DFT results

crystal  symmetry  method  cell length a [Å]  unit-cell parameter b [Å]  unit cell dimension c [Å]  calculated density [g/cc]  mean nearest-neighbour (NN) spacing [Å]  conventional-cell β [°]
MgSc2HfN4  P2/m  r²SCAN  5.463  3.181  5.479  6.434  2.218  109.1